First-principles data

## LiTiSi2O6 (C2/c), (001)-oriented surface, 5.0 Å slab
r2SCAN+D3(BJ) results
surface formation energy: 1.85 J/m²